First-principles data

- TlIn4I5 (space group Immm), neutral vacant In site (site 1 of 2), supercell size: 30 atoms, reference: pure elements: DFT (r2SCAN) formation energy 0.69 eV
- CaRuCoSi2 (space group I-4m2), neutral vacant Ca site, supercell size: 25 atoms, reference: pure elements: DFT (r2SCAN) formation energy 3.78 eV
- NiCu6Zn (space group P4/mmm), neutral Ni antisite on the Zn site, supercell size: 32 atoms, reference: pure elements: BEEF-vdW (remark: doubtful: it includes the strain energy of another functional's geometry) formation energy 0.04 eV
- AgSeO3, neutral vacant O site (3-fold site) in a sheet, supercell size: 20 atoms, reference: pure elements: DFT-PBEsol formation energy -0.20 eV
- Mg2Cd2S3Se (space group Cmmm), neutral Cd-on-Mg antisite, 32-atom cell, from the pure elements: SevenNet-0 (machine-learned potential) formation energy 1.65 eV
- PtInF6 (space group P-1), neutral vacant Pt site, supercell size: 32 atoms, reference: pure elements: hybrid DFT (HSE06) (remark: doubtful: it includes the strain energy of another functional's geometry) formation energy -1.32 eV
- Ti6Ni7Al16 (space group Fm-3m), neutral Ni-on-Al antisite (12-fold site), 29-atom cell, from the pure elements: MACE-MPA-0 (machine-learned potential) formation energy 0.30 eV
- LaY2Cu2Al7 (space group C2/m), neutral La-on-Cu antisite, 36-atom cell, from the pure elements: DFT-PBEsol formation energy 3.10 eV
- HfZrMoN3 (space group P63mc), neutral Mo antisite on the Zr site, supercell size: 48 atoms, reference: pure elements: PET-OMat-S (machine-learned potential) formation energy 2.61 eV
- Sr2AuBi (space group P4/mmm), neutral Au self-interstitial, supercell size: 32 atoms, reference: pure elements: hybrid DFT (HSE06) (remark: doubtful: it includes the strain energy of another functional's geometry) formation energy -0.07 eV
- VPt4Pd2 (space group C2/m), neutral vanadium antisite on the Pt site (next to 3 Pd, 8 Pt and 1 V), supercell size: 28 atoms, reference: pure elements: r2SCAN+SOC (remark: doubtful: it includes the strain energy of another functional's geometry) formation energy -1.11 eV
- Sr6AgIn (space group C2/m), neutral In antisite on the Sr site (13-fold site), supercell size: 32 atoms, reference: pure elements: optB88-vdW (remark: doubtful: it includes the strain energy of another functional's geometry) formation energy 0.36 eV
- AgInGa2 (space group P4/mmm), neutral In-on-Ag antisite, 32-atom cell, from the pure elements: DFT-PBEsol formation energy 0.28 eV
- Ba5Ge2Bi (space group I4/mcm), neutral vacant Ba site (8-fold site), supercell size: 32 atoms, reference: pure elements: PET-MAD-S 1.6 (machine-learned potential) formation energy 1.46 eV
- Y4O (space group Pm-3m), neutral Y vacancy (14-fold site), 35-atom cell, Y-rich: DFT-PBEsol formation energy 2.13 eV
- famatinite-type In3GaAs4 (space group I-42m), neutral In-on-Ga antisite, 32-atom cell, from the pure elements: PET-OMAD-S (machine-learned potential) formation energy 0.26 eV